Simulation summary

B2GP-PLYP-D3(BJ)//ωB97X-D3(BJ) run on F atom loss from gaseous InFI2 to form InI2 (remark: not checked against measurements) finished: bond dissociation energy at 0 K = 4.36 eV
PBE0-D3(BJ)//ωB97X-D3(BJ) run on gas-phase dissociation Si(nBu)Cl3 → Si(nBu)Cl2 + Cl (remark: not checked against measurements) finished: bond dissociation energy at 0 K = 4.69 eV
CCSD(T)//ωB97X-D3(BJ) run on CH2ClCH2Cl → CH2Cl + CH2Cl (gas phase), parent molecule: 1,2-dichloroethane (remark: not checked against measurements) finished: bond dissociation energy at 0 K = 3.70 eV
r2SCAN-D4//ωB97X-D3(BJ) run on gas-phase dissociation SnEt3 → SnEt2 + C2H5 (remark: not checked against measurements) finished: bond dissociation energy at 0 K = 1.45 eV
ωB97M-V//ωB97X-D3(BJ) run on gas-phase dissociation Zr(OEt)2 → Zr(OEt) + OEt (remark: not checked against measurements; a ground state's spin is unsure; spin-contaminated; a structure keeps a stray imaginary mode) finished: bond dissociation energy at 0 K = 4.83 eV
PBE0-D3(BJ)//ωB97X-D3(BJ) run on gas-phase dissociation SiH2Et2 → SiH2Et + C2H5 (remark: not checked against measurements) finished: bond dissociation energy at 0 K = 3.47 eV
r2SCAN-D4//ωB97X-D3(BJ) run on F atom loss from gaseous RuF(CO)3 to form Ru(CO)3 (remark: not checked against measurements) finished: bond dissociation energy at 0 K = 4.26 eV
ωB97M-V//ωB97X-D3(BJ) run on gas-phase dissociation TiF3(NMe2) → TiF2(NMe2) + F (remark: not checked against measurements) finished: bond dissociation energy at 0 K = 5.72 eV
r2SCAN-D4//ωB97X-D3(BJ) run on the gas-phase dissociation Hdmap → dmap + H, parent molecule: 1-dimethylamino-2-propanol, dmap: 1-dimethylamino-2-propoxyl radical (remark: not checked against measurements) finished: bond dissociation energy at 0 K = 4.04 eV
r2SCAN-D4//ωB97X-D3(BJ) run on Cl atom loss from gaseous ClCN to form CN, parent molecule: cyanogen chloride (remark: not checked against measurements) finished: bond dissociation energy at 0 K = 4.44 eV
CCSD(T)//ωB97X-D3(BJ) run on loss of CO from Co(CO)(NO)(PH3) to give Co(NO)(PH3) in the gas phase (remark: not checked against measurements; some of this molecule's thresholds have a large triples correction) finished: bond dissociation energy at 0 K = 1.81 eV
CCSD(T)//ωB97X-D3(BJ) run on gas-phase dissociation SiH2(OtBu) → SiH2 + OtBu (remark: not checked against measurements) finished: bond dissociation energy at 0 K = 3.79 eV
PBE0-D3(BJ)//ωB97X-D3(BJ) run on Cl atom loss from gaseous WCl3Br2 to form WCl2Br2 (remark: not checked against measurements) finished: bond dissociation energy at 0 K = 2.74 eV
ωB97M-V//ωB97X-D3(BJ) run on homolytic cleavage of the Ta–O bond in gaseous TaO (remark: not checked against measurements; includes a large, rough spin-orbit shift; an atom's spin-orbit lowering may be too small) finished: bond dissociation energy at 0 K = 7.68 eV
r2SCAN-D4//ωB97X-D3(BJ) run on gas-phase dissociation Mo(acac) → Mo + acac, acac: acetylacetonato (remark: not checked against measurements; a ground state's spin is unsure) finished: bond dissociation energy at 0 K = 3.06 eV
ωB97M-V//ωB97X-D3(BJ) run on F atom loss from gaseous ReO2F to form ReO2 (remark: not checked against measurements) finished: bond dissociation energy at 0 K = 6.06 eV